Simulation summary

| compound | space group | system | method | remark | result |
|---|---|---|---|---|---|
| RbLiZnF₆ | P312, trigonal | in the unit cell of RbLiHgF₆ | HISS | doubtful: a missing or small moment may come from starting with too little spin, or none | lowest optical phonon frequency at Γ (imaginary shown as negative) -2286 1/cm |
| BeCdGe₂As₄ | I4̄, tetragonal | [001] axis strained uniaxially by +1% | DFT (PBEsol) | - | lowest optical phonon frequency at Γ (imaginary shown as negative) 63.97 1/cm |
| B₂S₃ | Cmc2₁, orthorhombic | [100] axis strained uniaxially by +1% | r2SCAN+D3(BJ) | - | lowest optical phonon frequency at Γ (imaginary shown as negative) 162.9 1/cm; ⟨ε∞⟩ 6.748; long-wavelength index of refraction (isotropic average) 2.598 |
| Pd₇Ag | Fm3̄m, cubic | - | HSE12s | - | lowest optical phonon frequency at Γ (imaginary shown as negative) 92.25 1/cm |
| GaAlBiSb | Cc, monoclinic | shear strain of +4.5% between the [001] and [010] directions | DFT (r2SCAN) | - | lowest optical phonon frequency at Γ (imaginary shown as negative) 48.07 1/cm |
| KMg4Sb3 | P4/mmm | - | MACE-MPA-0 (machine-learned potential) | - | lowest optical phonon frequency at Γ (imaginary shown as negative) 34.44 1/cm |
| Cd₂La₂CuAgP₄ | Cm, monoclinic | - | MACE-MPA-0 (machine-learned potential) | - | lowest optical phonon frequency at Γ (imaginary shown as negative) 59.29 1/cm |
| Y₆In₂GaP₃ | C2/m, monoclinic | - | PET-OMat-S (machine-learned potential) | - | lowest optical phonon frequency at Γ (imaginary shown as negative) 45.87 1/cm |
| tetragonal Ru₂Ge₃ | - | (001) plane strained biaxially by +3%, remaining dimensions unchanged | PET-OMat-S (machine-learned potential) | - | lowest optical phonon frequency at Γ (imaginary shown as negative) -32.52 1/cm |
| BeZn₄S₄Te | R3m, rhombohedral | uniaxially strained by -3.6% along [112̄0], zero transverse strain | DFT (r2SCAN) | - | lowest optical phonon frequency at Γ (imaginary shown as negative) 35.44 1/cm |
| ordered MgSn₀.₅Ge₀.₅As₂ | I4̄, tetragonal | - | MACE-MPA-0 (machine-learned potential) | - | lowest optical phonon frequency at Γ (imaginary shown as negative) 59.96 1/cm |
| RbCl₂F | P4/mmm, tetragonal | [100] axis strained uniaxially by +0.5% | DFT (PBEsol) | - | lowest optical phonon frequency at Γ (imaginary shown as negative) 48.05 1/cm |